Calculated properties

Crystal  Space group  System  Method  Electron work function [eV]
GaZnRu2Sc4(11-20) surface  #166  11.4 Å thick film  GGA-PBEsol  3.79
NiSi2P3(100) surface  #44  5.2 Å thick film  r²SCAN+rVV10  5.22
Zn2LaSrSi2(11-20) surface  #164  6.3 Å thick film  TASK  3.31
RuCeSiH(100) surface  #129  8.3 Å thick film  PBEsol+SOC  3.72
Al5Sc4Mg(110) surface  #123  6.7 Å thick film  HSE  3.99
YbHg  Pm-3m  (110) surface, 15.6 Å film  GGA-PBEsol  3.37
HfTa2NbC4  R3m  (11-20) surface, 6.3 Å film  GGA-PBEsol  4.07
D1a Ni4Mo(101) surface  -  6.0 Å thick film  HISS+SOC  4.68